Calculated properties

Formula; Symmetry; System; Functional; Remark; Result
La2Co2Si; R-3m; neutral Si vacancy, 35-atom cell; r2SCAN+SOC; -; density of electronic states g(E) within roughly 0.4 eV on either side of the Fermi level 0.991 states/eV per atom
SrSc2FeO6; R-3; Ru substituting for Fe, 1 in 4; r2SCAN meta-GGA; doubtful: two programs disagree under PBEsol; "density of electronic states g(E) within roughly 0.4 eV on either side of the Fermi level 0.133 states/eV per atom; net spin magnetization integrated over the cell 16 Bohr magnetons; largest on-site spin moment 3.599 Bohr magnetons"
V7Sn; I4/mmm; -; SCAN+rVV10; -; density of electronic states g(E) within roughly 0.4 eV on either side of the Fermi level 1.110 states/eV per atom
PuCl3; P63/m; neutral Pu vacancy, 24-atom cell; r2SCAN meta-GGA; doubtful; "density of electronic states g(E) within roughly 0.4 eV on either side of the Fermi level 0.616 states/eV per atom; degree of spin polarisation around EF 100 %"
Nb2CuZn3; P63/mmc; -; r2SCAN+D3(BJ); -; density of electronic states g(E) within roughly 0.4 eV on either side of the Fermi level 0.792 states/eV per atom
Pd2Zn3; R-3m; mercury at the zinc position (next to 6 Pd and 8 Zn), 1/21 substitution; HSE06 hybrid DFT; doubtful; density of electronic states g(E) within roughly 0.4 eV on either side of the Fermi level 0.185 states/eV per atom
quadruple perovskite SrFe4Cu3O12; Im-3; neutral Fe-on-Cu antisite, 40-atom cell; r2SCAN+rVV10; doubtful; "density of electronic states g(E) within roughly 0.4 eV on either side of the Fermi level 0.245 states/eV per atom; degree of spin polarisation around EF 16.44 %; net spin magnetization integrated over the cell 32.86 Bohr magnetons; largest on-site spin moment 3.893 Bohr magnetons"
Sc10As3Se3; P31m; -; HSE06 hybrid DFT; -; density of electronic states g(E) within roughly 0.4 eV on either side of the Fermi level 0.522 states/eV per atom